DFT results

We ran DFT-HSE06 on a substitutional Cr impurity at the Mg site in CaMgSi2O6 glass (remark: this method missed its lab check; a learned potential made the glass; HSE06 spreads holes too much in silica) and found that its standard deviation of the vertical +2 → +1 trap level above the valence band edge, taken over sites is 0.89 eV, its standard deviation of the vertical +1 → 0 trap level above the valence band edge, taken over sites is 0.62 eV, its standard deviation of the vertical 0 → +1 trap level above the valence band edge, taken over sites is 0.44 eV and its standard deviation of the vertical -1 → 0 trap level above the valence band edge, taken over sites is 0.47 eV.

We ran r2SCAN+rVV10 on AsSbSe glass (atomic ratio As:Sb:Se = 14:22:64) (remark: a learned potential made the glass) and found that its volumetric mass density is 4.92 g cm⁻³.